compound & case & theory & remark & ¹⁷O quadrupole coupling constant (C_Q) [MHz] \\
\hline
InGaZnO$_{4}$ (amorphous) & O atom (bonded to 2 In and 1 Ga at 1.79 to 2.17 Å), pristine structure from quench run 4 & r²SCAN with semicore states & such values missed their lab check; a learned potential made the glass & 3.73 \\